Within r2SCAN+rVV10, monoclinic WO3 (space group P21/c) is found to have a net magnetization of 0.00 μB/atom. Sn2ZnO5 (space group Cmcm) was studied in r2SCAN, where its self-trapped hole level depth equals 0.98 eV and its E_ST(h⁺) equals 0.374 eV.